Calculated properties

crystal & symmetry & system & method & remark & result & expt. \\
\hline
trigonal CuI & P3m1 & - & PBE+D3 & - & m$_h$* (harmonic average over directions) 0.699 m_0 & CuI (γ, F-43m): hole mass 1.4 m_e \\
monoclinic HfO2 & P21/c & at 6 GPa & WC & doubtful & m$_h$* (harmonic average over directions) 1.666 m_0 & - \\
monoclinic HfO$_6$Zr$_2$ & C2 & [100] axis strained uniaxially by -2.4% & DFT (PBEsol) & doubtful & m$_h$* (harmonic average over directions) 2.386 m_0 & - \\
W2Mo2Se3Te5 & P3m1 & -1% uniaxial strain along [0001] & DFT-LDA & doubtful & m$_h$* (harmonic average over directions) 0.723 m_0 & - \\
trigonal C$_8$Si$_7$Sn & P3m1 & (0001)-plane biaxial strain: +2.4%, cell clamped out of plane & DFT (PBEsol) & - & m$_h$* (harmonic average over directions) 0.620 m_0; strain energy E$_s$ 20.64 meV/atom; mean in-plane stress (negative in compression) 11.89 GPa & - \\
SnSiO4 & F-43m & - & DFT (PBEsol) & doubtful & m$_h$* (harmonic average over directions) 2.526 m_0 & - \\
monoclinic GeN$_2$OTi & Cm & shear strain of +3% between the [001] and [010] directions & revPBE & - & m$_h$* (harmonic average over directions) 1.537 m_0 & - \\
rhombohedral CaPbSe$_2$ & R$\bar{3}$m & - & DFT (PBEsol) & - & m$_h$* (harmonic average over directions) 0.267 m_0; G$_{VRH}$ 30.09 GPa; modulus of elasticity (Hill average) 75.81 GPa; elastic stiffness c11 88.14 GPa; elastic stiffness c12 27.36 GPa & - \\